Calculated properties

Q: What does GGA-PBEsol give for L12 YPd₃ (Pm3̄m, no. 221)?
A: The lowest optical phonon at the zone centre (negative if imaginary) is 128.7 cm⁻¹.

Task: estimate the GGA-PBEsol result for Lu₂Zn₃Si (Fmmm, no. 69).
Answer: lowest optical phonon at the zone centre (negative if imaginary) -34.11 cm⁻¹

Task: estimate the SevenNet-0 (machine-learned potential) result for HfPdNiAl (P6̄m2, no. 187).
Answer: lowest optical phonon at the zone centre (negative if imaginary) 70.10 cm⁻¹

Q: What does PET-OMat-S (machine-learned potential) give for Ru₄Pt₂NiAl₇ (C2/m, no. 12)?
A: The lowest optical phonon at the zone centre (negative if imaginary) is 114.2 cm⁻¹.

Q: What does r²SCAN give for Pb₃SSe₂ (P3̄m1, no. 164) (biaxially strained by +1.5% in the (0001) plane, cell otherwise fixed)?
A: The lowest optical phonon at the zone centre (negative if imaginary) is -30.55 cm⁻¹.

Q: What does GGA-PBEsol give for TiV₂W (Immm, no. 71)?
A: The lowest optical phonon at the zone centre (negative if imaginary) is 156.8 cm⁻¹.

Q: What does PET-OMat-S (machine-learned potential) give for Co₂Pt₄AuCu (P4mm, no. 99)?
A: The lowest optical phonon at the zone centre (negative if imaginary) is 40.81 cm⁻¹.

Task: estimate the GGA-PBEsol result for CdSnCl6 (R-3).
Answer: lowest optical phonon at the zone centre (negative if imaginary) 62.25 cm⁻¹

Q: What does PET-OMat-S (machine-learned potential) give for Ti₂FeN (P6₃/mmc, no. 194)?
A: The lowest optical phonon at the zone centre (negative if imaginary) is 50.33 cm⁻¹.

Q: What does MACE-MPA-0 (machine-learned potential) give for MnFe₂PdPt₂ (P4mm, no. 99) (remark: not the ground state)?
A: The lowest optical phonon at the zone centre (negative if imaginary) is 67.20 cm⁻¹.

Q: What does PET-MAD-S 1.6 (machine-learned potential) give for La2GaAl2Ge (P-6m2)?
A: The lowest optical phonon at the zone centre (negative if imaginary) is -50.48 cm⁻¹.

Q: What does vdW-DF-C09 give for CdHfN2 (P3m1)?
A: The lowest optical phonon at the zone centre (negative if imaginary) is 61.81 cm⁻¹.

Q: What does SevenNet-l3i5 (machine-learned potential) give for IrPdSi (P4/nmm)?
A: The lowest optical phonon at the zone centre (negative if imaginary) is 16.85 cm⁻¹.

Task: estimate the PET-OMat-S (machine-learned potential) result for a 2D sheet of TiS₂.
Answer: lowest optical phonon at the zone centre (negative if imaginary) 54.28 cm⁻¹

Q: What does HSE06+D3(BJ) give for C₈H₁₂N₄ (P1̄, no. 2)?
A: The lowest optical phonon at the zone centre (negative if imaginary) is 62.00 cm⁻¹.

Task: estimate the SevenNet-0 (machine-learned potential) result for K2BaTa2O7 (I4/mmm).
Answer: lowest optical phonon at the zone centre (negative if imaginary) 64.06 cm⁻¹

Task: estimate the MACE-MPA-0 (machine-learned potential) result for Ag₇AuCd₂Sb (Cm, no. 8).
Answer: lowest optical phonon at the zone centre (negative if imaginary) 51.56 cm⁻¹

Task: estimate the GGA-PBEsol result for Sc₂CS (P4̄m2, no. 115).
Answer: lowest optical phonon at the zone centre (negative if imaginary) 134.5 cm⁻¹

Task: estimate the SevenNet-0 (machine-learned potential) result for Pd₄FeNi₄ (I4/mmm, no. 139).
Answer: lowest optical phonon at the zone centre (negative if imaginary) 79.91 cm⁻¹

Task: estimate the PET-OMAD-S (machine-learned potential) result for Li₃PSe₄ (Pmn2₁, no. 31).
Answer: lowest optical phonon at the zone centre (negative if imaginary) 34.21 cm⁻¹

Q: What does r2SCAN+D3(BJ) give for C₇H₁₀O₅ (P2₁, no. 4) (at p = 3 GPa)?
A: The lowest optical phonon at the zone centre (negative if imaginary) is 62.68 cm⁻¹.

Q: What does GGA-PBEsol give for RbSbTe₂ (R3m, no. 160)?
A: The lowest optical phonon at the zone centre (negative if imaginary) is 56.86 cm⁻¹.

Task: estimate the rev-vdW-DF2 result for ZnSc₂GeO₆ (P3̄m1, no. 164).
Answer: lowest optical phonon at the zone centre (negative if imaginary) 48.24 cm⁻¹

Q: What does MEAM (force field) give for Pt₂Al₃ (P3̄m1, no. 164) ([0001] axis strained uniaxially by -2.4%)?
A: The lowest optical phonon at the zone centre (negative if imaginary) is 143.5 cm⁻¹.